First-principles data

| crystal | space group | theory | volume [Å³/atom] |
|---|---|---|---|
| Al2BInP4 | Amm2 | GFN1-xTB (tight binding) | 20.2 |
| MnPd6Bi | P4/mmm | r2SCAN meta-GGA | 16.1 |
| PtTeCl2 | P-1 | rVV10 | 24.9 |
| La4O4SSe3 | Cm | SevenNet-l3i5 (machine-learned potential) | 20.7 |
| TaMo | P4/nmm | SevenNet-l3i5 (machine-learned potential) | 16.9 |
| As2Cs3K2Na | C2/m | SevenNet-l3i5 (machine-learned potential) | 47.8 |
| Cu6BiSbTe8 | Amm2 | MACE-MPA-0 (machine-learned potential) | 29.2 |
| Cs5CuSb2 | R-3m | HSE06 hybrid DFT | 45.5 |